compound & symmetry & method & lowest zone-center optical phonon frequency (negative if imaginary) [cm^-1] \\
\hline
ZnHg$_2$Cd$_3$Te$_6$ & Cm & PET-MAD-S 1.6 (machine-learned potential) & 19.25 \\
AlGa$_3$NSb$_3$ & Pmm2 & PET-OMat-S (machine-learned potential) & -42.51 \\
ScLuCs$_2$S$_4$ & R$\bar{3}$m & DFT (PBEsol) & 44.41 \\
ZnCu$_2$Ni$_2$ & R$\bar{3}$m & DFT (PBEsol) & 73.42 \\